## rhombohedral LiNbO$_{3}$ (R3c), neutral native O interstitial, 40-atom host supercell
DFT (PBE) results
largest shift of a host atom: 0.718 Å

## rokühnite (Cl$_{2}$FeH$_{4}$O$_{2}$), neutral Fe-site vacancy, 36-atom host supercell
DFT (PBE) results
largest shift of a host atom: 0.650 Å

## HfN$_{2}$Ta (P$\bar{6}$m2), neutral native N interstitial, 36-atom host supercell
r2SCAN meta-GGA results
largest shift of a host atom: 0.297 Å

## hcp Ru (P6$_{3}$/mmc), neutral O interstitial, 36-atom host supercell
DFT (PBE) results
largest shift of a host atom: 0.151 Å

## ordered Cs$_{0.75}$Rb$_{0.25}$Cl (Cmmm), neutral native Cl interstitial, 32-atom host supercell
DFT (PBE) results
largest shift of a host atom: 1.968 Å

## CTiW (P3m1), neutral native W interstitial, 27-atom host supercell
DFT (PBE) results
largest shift of a host atom: 0.321 Å

## antifluorite Ir$_{2}$P, neutral native P interstitial, 24-atom host supercell
r2SCAN meta-GGA results
largest shift of a host atom: 0.112 Å

## CuMgSn (F$\bar{4}$3m), neutral B interstitial, 24-atom host supercell
DFT (PBE) results
largest shift of a host atom: 0.243 Å

## ordered MoS$_{0.5}$Se$_{1.5}$ (P3m1), neutral H interstitial, 24-atom host supercell
PBE+D3(BJ) results
largest shift of a host atom: 0.056 Å

## GeSi$_{2}$ (C2/m), neutral H interstitial, 36-atom host supercell
DFT (PBE) results
largest shift of a host atom: 0.438 Å

## rhombohedral Sb (R$\bar{3}$m), neutral O interstitial, 32-atom host supercell
DFT (PBE) results
largest shift of a host atom: 0.491 Å

## half-Heusler GePtTi, neutral native Ti interstitial, 48-atom host supercell
DFT (PBEsol) results
largest shift of a host atom: 0.102 Å

## B$_{3}$Ru$_{2}$ (P6$_{3}$/mmc), neutral native B interstitial, 40-atom host supercell
DFT (PBE) results
largest shift of a host atom: 0.059 Å

## Sn3SiC4 (P-43m), neutral H interstitial, 32-atom cell
DFT (PBEsol) results
largest shift of a host atom: 0.164 Å

## Hf$_{2}$N$_{4}$NbTi (Pmmm), neutral O interstitial, 32-atom host supercell
DFT (PBEsol) results
largest shift of a host atom: 0.483 Å

## alpha-BiB3O6 (C2), neutral O vacancy (site 2 of 3), 30-atom cell
r2SCAN meta-GGA results
largest shift of a host atom: 0.564 Å